Calculated properties

* amorphous phase of In-Ga-Zn-O with 3:2:1 cation stoichiometry, hydroxyl's O at an O vacancy holding two H (charge +2): r²SCAN ΔSCF (remark: a learned potential made the glass; without the cell's charged background, about 0.2 eV higher per unit of positive charge) mean O 1s binding energy of 8 sites minus that of all O atoms in the defect-free film 1.66 eV, lowest of 8 site-resolved oxygen 1s binding-energy shifts, with the oxygen mean in the defect-free film taken as zero 1.00 eV, XPS binding-energy shift of O 1s from the oxygen average in the defect-free film (highest value among 8 sites) 1.99 eV, site-averaged oxygen 1s core-electron binding energy shift (ΔCEBE) for the 3 sites bonded to 2 indium and 1 gallium atoms, relative to the oxygen mean in the defect-free film 1.60 eV, site-averaged oxygen 1s core-electron binding energy shift (ΔCEBE) for the 4 sites bonded to 1 indium and 1 gallium atoms, relative to the oxygen mean in the defect-free film 1.86 eV
* amorphous ZrO2 between TiN(001) electrodes with 5.2 more O per nm², O atom (bonded to 1 H at 0.98 Å, 1 Ti at 2.18 Å and 2 Zr at 2.32 to 2.50 Å; bonded to the added H; 2.0 Å into the amorphous ZrO2 from the electrode's outer plane) at interstitial H (2.0 Å into the amorphous ZrO2 from the electrode's outer plane) in a stack: LAK ΔSCF on r²SCAN geometries (remark: atoms' shifts narrowly missed their lab check; one small model of the interface; the shift's zero is unsure by a few tenths of an eV) O 1s BE shift (reference: mean peak position in defect-free amorphous ZrO$_2$, 3–5.5 Å from the metal) 1.96 eV
* a-In-Zn-O (cation ratio In:Zn = 1:1), O atom (neighbours Zn at 2.11 Å (which has 4 O), In at 2.14 Å (6 O), In at 2.23 Å (5 O), In at 2.26 Å (5 O)), sample 7, generated by quenching, no defect introduced: r²SCAN ΔSCF (remark: not checked against measurements; a learned potential made the glass) O 1s XPS binding energy shift vs. the mean over O atoms in the defect-free film 0.25 eV
* a-Ga-Zn-O (cation ratio Ga:Zn = 2:1), O atom (of a hydroxyl; neighbours Ga at 1.93 Å (which has 5 O), Zn at 2.08 Å (5 O), Zn at 2.16 Å (5 O); H at 0.973 Å; 0.97 Å from the defect) at interstitial H (charge +1; as a hydroxyl; nearest metals Zn at 2.4 Å, Ga at 2.4 Å, Ga at 2.5 Å, Zn at 2.6 Å and Ga at 2.7 Å): HSE06 ΔSCF on r²SCAN geometries (remark: a learned potential made the glass; without the cell's charged background, about 0.2 eV higher per unit of positive charge) O 1s XPS binding energy shift vs. the mean over O atoms in the defect-free film 1.31 eV
* amorphous phase of In-Ga-Zn-O with 1:2:1 cation stoichiometry, O atom (neighbours Ga at 1.84 Å (which has 4 O), Ga at 1.90 Å (5 O), In at 2.39 Å (5 O)), sample 6, generated by quenching, no defect introduced: HSE06 ΔSCF on r²SCAN geometries (remark: not checked against measurements; a learned potential made the glass) O 1s XPS binding energy shift vs. the mean over O atoms in the defect-free film -0.19 eV
* a-HfO$_2$ on monolayer WS$_2$, O atom (bonded to 3 Hf at 1.97 to 2.20 Å; 2.1 Å from the defect's centre; 3.3 Å into the amorphous HfO2 from the interface) at an O vacancy (charge 0; 4.2 Å into the amorphous HfO2 from the interface) in a stack: r²SCAN ΔSCF on HSE06+D3(BJ) geometries (remark: atoms' shifts narrowly missed their lab check; one small model of the interface) O 1s BE shift vs. the same atom without the defect 0.37 eV
* HfO$_2$ on Si(001) with an interfacial SiO$_2$ layer, O atom (bonded to 1 Si at 1.62 Å and 1 Sb at 2.01 Å with an angle of 148°; bonded to the added Sb; 0.1 Å into the amorphous SiO2 from the Si/SiO2 interface at the channel's upper face) at a Si dangling bond (backed by two Si and one O) with Sb in place of the Si (charge 0; 0.3 Å into the Si from the Si/SiO2 interface at the channel's upper face) in a stack: r²SCAN ΔSCF on HSE06 geometries (remark: atoms' shifts narrowly missed their lab check; one small model of the interface) E$_B$(O 1s) − mean E$_B$(O 1s, interior of defect-free a-SiO$_2$ on the upper channel face) -1.90 eV
* a-Ga-Zn-O (cation ratio Ga:Zn = 5:1), O atom (of a hydroxyl; neighbours Ga at 1.99 Å (which has 5 O), Zn at 2.09 Å (5 O); H at 0.974 Å; 0.97 Å from the defect) at interstitial H (charge -1; as a hydroxyl; nearest metals Ga at 2.5 Å, Ga at 2.5 Å, Ga at 2.5 Å, Zn at 2.6 Å and Ga at 3.2 Å): HSE06 ΔSCF on r²SCAN geometries (remark: a learned potential made the glass; metals trap two of the electrons; without the cell's charged background, about 0.2 eV higher per unit of positive charge) O 1s XPS binding energy shift vs. the mean over O atoms in the defect-free film 0.59 eV
* rutile germania (space group #136), osmium on the germanium site (Os$_\text{Ge}$), charge +2, atom: O with 1 Os at 1.87 Å and 2 Ge at 1.98 Å, 1.9 Å from the defect: r²SCAN ΔSCF (remark: such values missed their lab check; less sure, as charge may have moved towards the hole) O 1s BE shift vs. pristine crystal 1.18 eV, screening contribution to the O 1s binding-energy shift with respect to the pristine crystal -0.87 eV
* nitrided SiO$_2$/Si(001), O atom (bonded to 2 Si at 1.61 to 1.63 Å with an angle of 142°; 2.1 Å from the defect's centre; 5.5 Å into the amorphous SiO2 from the other interface) at a Si dangling bond (backed by three O) with added Cl (charge 0; 5.7 Å into the amorphous SiO2 from the interface) in a stack: r²SCAN ΔSCF on HSE06 geometries (remark: atoms' shifts narrowly missed their lab check; one small model of the interface) O 1s BE shift vs. the same atom without the defect 0.30 eV
* La$_2$O$_3$(0001) (hexagonal phase, clean surface), surface O atom (bonded to 2 La, and to Mo of the adsorbate; 1.0 Å above the adsorbate-free surface's top heavy atom) beside intact adsorbed MoF6, surface coverage 0.83 nm⁻²: r²SCAN ΔSCF on r²SCAN+rVV10 geometries (remark: its lab check passed, but had no case like this; partly dissociated, with a bond stretched by over 18%; the substrate's O line converged slowly; at best metastable, as a reacted form is lower; a bond of the surface opens; a little less sure, as it converged slowly) O 1s core-level shift with respect to the substrate line 2.98 eV, core-hole screening contribution to the O 1s BE shift relative to the substrate signal 0.47 eV
* amorphous phase of In-Ga-Zn-O with 1:4:1 cation stoichiometry, O atom (neighbours Ga at 1.88 Å (which has 4 O), Ga at 1.95 Å (5 O), Ga at 1.96 Å (4 O); 3.83 Å from the defect) at an O vacancy holding one H (charge +1; as H on metal; the missing O was bonded to 2 Ga and 1 Zn; nearest metals Ga at 1.7 Å, Ga at 2.2 Å, Zn at 2.7 Å, Ga at 2.9 Å and Ga at 3.5 Å): HSE06 ΔSCF on r²SCAN geometries (remark: not checked against measurements; a learned potential made the glass; without the cell's charged background, about 0.2 eV higher per unit of positive charge) O 1s XPS binding energy shift vs. the mean over O atoms in the defect-free film 0.78 eV
* amorphous phase of In-Ga-Zn-O with 2:1:3 cation stoichiometry, O atom (neighbours Zn at 1.93 Å (which has 4 O), Zn at 1.95 Å (4 O), Zn at 2.00 Å (4 O), In at 2.22 Å (5 O)), sample 5, generated by quenching, no defect introduced: r²SCAN ΔSCF (remark: not checked against measurements; a learned potential made the glass) O 1s XPS binding energy shift vs. the mean over O atoms in the defect-free film -0.26 eV
* amorphous Ga-Zn oxide (Ga:Zn = 1:2), O atom (neighbours Ga at 1.88 Å (which has 5 O), Zn at 1.97 Å (4 O), Zn at 1.98 Å (3 O), Zn at 1.98 Å (3 O); 2.61 Å from the defect) at an O vacancy (charge 0; the missing O was bonded to 1 Ga and 2 Zn; nearest metals Ga at 1.5 Å, Zn at 1.5 Å, Zn at 2.1 Å, Ga at 3.2 Å and Zn at 3.4 Å): HSE06 ΔSCF on r²SCAN geometries (remark: not checked against measurements; a learned potential made the glass) O 1s XPS binding energy shift vs. the mean over O atoms in the defect-free film -0.05 eV
* a-Ga-Zn-O (cation ratio Ga:Zn = 1:1), O atom (neighbours Ga at 1.86 Å (which has 4 O), Ga at 1.88 Å (4 O), Ga at 1.99 Å (5 O)), sample 6, generated by quenching, no defect introduced: HSE06 ΔSCF on r²SCAN geometries (remark: not checked against measurements; a learned potential made the glass) O 1s XPS binding energy shift vs. the mean over O atoms in the defect-free film 0.27 eV
* amorphous InGaZn$_4$O$_7$ with an amorphous HfO$_2$ overlayer, O atom (bonded to 1 Ga at 1.85 Å and 3 Zn at 2.06 to 2.18 Å; 4.9 Å from the defect's centre; 5.9 Å into the amorphous InGaZn4O7 from the other interface) at an O vacancy (charge +2; 5.5 Å into the amorphous InGaZn4O7 from the interface) in a stack: HSE06 ΔSCF (remark: atoms' shifts narrowly missed their lab check; one small model of the interface; includes a wider rearrangement of the stack) O 1s binding energy shift relative to the average inside the defect-free amorphous InGaZn$_4$O$_7$ 0.58 eV
* m-HfO$_2$(001)/a-SiO$_2$ heterostructure, O atom (bonded to 4 Hf at 2.08 to 2.27 Å; 2.6 Å from the defect's centre; 2.5 Å into the monoclinic HfO2 from the interface) at an O vacancy (charge +2; 3.4 Å into the monoclinic HfO2 from the interface) in a stack: HSE06 ΔSCF (remark: atoms' shifts narrowly missed their lab check; one small model of the interface; atoms move off their sites; the defect has rebonded away from its first site) O 1s BE shift vs. the same atom without the defect 0.56 eV
* orthorhombic Hf0.5Zr0.5O2 between W(001) electrodes with 6.0 more O per nm², O atom (bonded to 2 W at 2.19 to 2.20 Å and 2 Hf at 2.23 to 2.25 Å; 2.6 Å from the defect's centre; 1.6 Å into the orthorhombic Hf0.5Zr0.5O2 from the electrode's outer plane that the polarization points away from) at an O vacancy (1.4 Å outside the electrode's outer plane that the polarization points away from) in a stack: LAK ΔSCF on r²SCAN geometries (remark: atoms' shifts narrowly missed their lab check; one small model of the interface; the stack has a lower, rebuilt form; atoms move off their sites; the defect has rebonded away from its first site; the shift's zero is unsure by a few tenths of an eV) O 1s core-level binding energy shift, referenced to the mean line 3 to 5.5 Å from the metal in orthorhombic Hf$_{0.5}$Zr$_{0.5}$O$_2$ without the defect -0.35 eV
* HfO$_2$/SiO$_2$ bilayer on (001)-oriented Si$_{0.75}$Ge$_{0.25}$ epitaxially strained to the Si lattice, O atom (bonded to 2 Si at 1.60 to 1.64 Å with an angle of 143°; 5.0 Å from the defect's centre; 1.1 Å into the amorphous SiO2 from the Si0.75Ge0.25/SiO2 interface at the channel's upper face) at a Si vacancy with added 3 H (charge -1; 3.2 Å into the Si0.75Ge0.25 from the Si0.75Ge0.25/SiO2 interface at the channel's upper face) in a stack: HSE06 ΔSCF (remark: atoms' shifts narrowly missed their lab check; one small model of the interface; the alloy is an ordered stand-in) O 1s BE shift vs. the same atom without the defect -0.25 eV
* a-Ga-Zn-O (cation ratio Ga:Zn = 1:5), O atom (neighbours Ga at 1.80 Å (which has 3 O), Zn at 2.06 Å (4 O), Zn at 2.11 Å (4 O), Zn at 2.16 Å (4 O); 2.41 Å from the defect) at an O vacancy (charge +2; the missing O was bonded to 2 Ga and 1 Zn; nearest metals Ga at 1.9 Å, Zn at 2.2 Å, Zn at 3.3 Å, Zn at 3.5 Å and Zn at 3.5 Å): HSE06 ΔSCF on r²SCAN geometries (remark: not checked against measurements; a learned potential made the glass; includes a lasting rearrangement of the glass; without the cell's charged background, about 0.2 eV higher per unit of positive charge) O 1s XPS binding energy shift vs. the mean over O atoms in the defect-free film 0.64 eV
* amorphous InGaZnO4 of low density (5.24 g/cm³), hydroxyl's O at interstitial H (charge +1): HSE06 ΔSCF on r²SCAN geometries (remark: a learned potential made the glass; without the cell's charged background, about 0.2 eV higher per unit of positive charge; some sites aren't minima in HSE06; some sites include a lasting rearrangement of the glass) site-averaged oxygen 1s core-electron binding energy shift (ΔCEBE) for the 5 sites bonded to 1 indium and 1 gallium atoms, relative to the oxygen mean in the defect-free film 1.73 eV, O 1s core-level shift (CLS) averaged over the 3 sites with 3 Zn as bonded neighbours and referenced to the mean O binding energy in the defect-free film 1.39 eV
* amorphous In-Ga oxide (In:Ga = 1:5), O atom (neighbours Ga at 1.87 Å (which has 4 O), Ga at 1.90 Å (4 O), Ga at 2.03 Å (4 O); 2.38 Å from the defect) at an O vacancy (charge 0; the missing O was bonded to 1 In and 2 Ga; nearest metals Ga at 1.4 Å, In at 1.7 Å, Ga at 2.6 Å, Ga at 3.5 Å and Ga at 3.5 Å): r²SCAN ΔSCF (remark: not checked against measurements; a learned potential made the glass; includes a lasting rearrangement of the glass) O 1s XPS binding energy shift vs. the mean over O atoms in the defect-free film -0.13 eV
* (001)Ge/GeO$_2$ structure, O atom (bonded to 2 Ge at 1.69 to 1.88 Å with an angle of 122°; 1.9 Å from the defect's centre; 5.3 Å into the amorphous GeO2 from the interface) at a Ge dangling bond (backed by three O) (charge -1; 3.4 Å into the amorphous GeO2 from the interface) in a stack: PBEsol ΔSCF on HSE06 geometries (remark: atoms' shifts narrowly missed their lab check; one small model of the interface) O 1s binding energy shift relative to the average inside the defect-free amorphous GeO$_2$ -1.93 eV, oxygen 1s chemical shift excluding final-state screening, referred to the average photoemission line inside the amorphous GeO$_2$ film without the defect -1.60 eV, core-hole relaxation contribution to the O 1s chemical shift vs. the defect-free a-GeO$_2$ interior average -0.33 eV
* clean Al(111) surface, O atom (in C4H10AlO; bonded to C and Al, and to Al of the surface) of the adsorbed product of the step AlMe2(OiPr) → AlMe(OiPr)* + Me*, surface coverage 0.91 nm⁻²: RPBE ΔSCF on r²SCAN+rVV10 geometries (remark: not checked against measurements; the product may have lower forms) core-level O 1s binding-energy shift (relative to O bonded to C and Al in gaseous AlMe2(OiPr), after adding the adsorbate-free surface's work function) -0.56 eV